r2SCAN+rVV10 predicts that an Al atom (in AlCl2; bonded to 2 Cl, and to 2 O of the surface) of reacted AlCl3 (split into AlCl2 (on O) and Cl (on Si)) on amorphous SiO₂ after drying, with 1.4 free OH/nm² and exposed, strained Si centers (coverage 0.69 per nm²) (remark: one small patch, and a learned potential made the glass; the surface is metastable, as it has a lower form; other products may be lower) has a shortest bond length Al-Cl of 2.11 Å, a longest bond length Al-Cl of 2.12 Å, a shortest bond length Al-O (to the surface) of 1.73 Å, a longest bond length Al-O (to the surface) of 1.93 Å and a height above the adsorbate-free surface's top heavy atom of -0.2 Å. r2SCAN+rVV10 gives an Al atom (bonded to 3 Cl, and to O of the surface) of intact adsorbed AlCl3 on Si(100)-(2×1), with one OH and one H on each dimer, and every OH on the same side of the row (coverage 0.85 per nm²) a shortest bond length Al-Cl of 2.10 Å, a longest bond length Al-Cl of 2.14 Å, a bond length Al-O (to the surface) of 1.84 Å and a height above the adsorbate-free surface's top heavy atom of 1.4 Å. r2SCAN+rVV10 gives an Al atom (bonded to 3 Cl, and to O of the surface) of intact adsorbed AlCl3 on Mo(110)-(2×1) with 0.5 ML of O in threefold hollow sites (coverage 0.89 per nm²) (remark: at best metastable, as a reacted form is lower) a shortest bond length Al-Cl of 2.07 Å, a longest bond length Al-Cl of 2.20 Å, a bond length Al-O (to the surface) of 1.78 Å and a height above the adsorbate-free surface's top heavy atom of 1.7 Å. r2SCAN+rVV10 predicts that an Al atom (in AlCl2; bonded to 2 Cl, and to 2 F of the surface) of reacted AlCl3 (split into AlCl2 (on Al and F) and Cl (on Al)) on AlN(0001) with 0.75 F per top-layer Al atom (coverage 1.00 per nm²) (remark: the slab has an unscreened polarization field; other products may be lower) has a shortest bond length Al-Cl of 2.04 Å, a longest bond length Al-Cl of 2.20 Å, a bond length Al-F (to the surface) of 1.75 Å and a height above the adsorbate-free surface's top heavy atom of 1.0 Å. r2SCAN+rVV10 gives an Al atom (bonded to 3 Cl, and to O of the surface) of intact adsorbed AlCl3 on Ru(0001), with a quarter layer of O in hcp hollows (2×2) (coverage 0.99 per nm²) a shortest bond length Al-Cl of 2.09 Å, a longest bond length Al-Cl of 2.25 Å, a bond length Al-O (to the surface) of 1.79 Å and a height above the adsorbate-free surface's top heavy atom of 1.8 Å. r2SCAN+rVV10 gives an Al atom (in AlCl2; bonded to 2 Cl, and to 3 Rh of the surface) of the adsorbed product of the step AlCl3 → AlCl2* + Cl* on Rh(111) (clean surface) (coverage 1.01 per nm²) (remark: the product may have lower forms) a shortest bond length Al-Cl of 2.10 Å, a longest bond length Al-Cl of 2.24 Å, a shortest bond length Al-Rh (to the surface) of 2.44 Å, a longest bond length Al-Rh (to the surface) of 2.86 Å and a height above the adsorbate-free surface's top heavy atom of 2.0 Å.